Simulation summary

1. Co₁₂Fe₇Si₅ (space group C2/m): r2SCAN incompressibility 217 GPa
2. Bi₄Sr₃O₉ (space group P1): HSE06 theoretical smallest direct band-gap energy E_g,dir 3.16 eV